Q: What does scalar-relativistic PBE0 give for a neutral K atom interacting with a neutral Pt atom in vacuum (lowest electronic state found, head-on collision, by centre-of-mass energy) (remark: not checked against measurements)?
A: The distance of closest approach r_0 at E = 300 eV is 0.851 angstrom, the distance of closest approach r_0 at E = 1000 eV is 0.621 angstrom and the distance of closest approach r_0 at E = 3000 eV is 0.4388 angstrom.

Q: What does scalar-relativistic Hartree-Fock give for an isolated pair of neutral B and Ni atoms (lowest electronic state found, head-on collision, by centre-of-mass energy) (remark: not checked against measurements)?
A: The distance of closest approach r_0 at E = 10 eV is 1.146 angstrom, the distance of closest approach r_0 at E = 30 eV is 0.899 angstrom, the distance of closest approach r_0 at E = 100 eV is 0.683 angstrom, the distance of closest approach r_0 at E = 300 eV is 0.502 angstrom, the distance of closest approach r_0 at E = 1000 eV is 0.3178 angstrom and the distance of closest approach r_0 at E = 3000 eV is 0.196 angstrom.